Computed values

Cs3HF2 in Immm, neutral O interstitial, 30-atom cell, from the pure elements by MACE-MPA-0 (machine-learned potential) -> defect formation energy -3.92 eV
Ti9WGe6 in Amm2, neutral Ge vacancy (site 4 of 4), 32-atom cell, from the pure elements by r2SCAN meta-GGA (remark: doubtful: it includes the strain energy of another functional's geometry) -> defect formation energy 3.79 eV
Bi2MnSe2Te2 in #1, neutral selenium vacancy defect (next to 3 Bi), 28-atom host supercell, chemical potentials taken from the elemental phases by PET-OMat-S (machine-learned potential) (remark: doubtful: it includes the strain energy of another functional's geometry) -> defect formation energy 1.54 eV
LiInSe2 in Pna21, neutral In vacancy, 32-atom cell, from the pure elements by GGA-PBEsol (remark: doubtful: it includes the strain energy of another functional's geometry) -> defect formation energy 4.11 eV
Al3In3PAs5 in #25, neutral arsenic vacancy defect (site 3 of 5), 24-atom host supercell, chemical potentials taken from the elemental phases by GGA-PBE -> defect formation energy 2.12 eV
TaMoTe4 in #187, neutral molybdenum-on-tantalum antisite, 24-atom host supercell, chemical potentials taken from the elemental phases by SCAN (remark: doubtful: it includes the strain energy of another functional's geometry) -> defect formation energy 0.02 eV
InN in #216, neutral nitrogen vacancy defect, in the indium-rich limit, using a cell of 32 atoms by GGA-PBE -> defect formation energy 1.43 eV
LiNaAsPN4 in #82, neutral phosphorus-on-lithium antisite, 32-atom host supercell, chemical potentials taken from the elemental phases by GGA-PBE (remark: doubtful: it includes the strain energy of another functional's geometry) -> defect formation energy 5.58 eV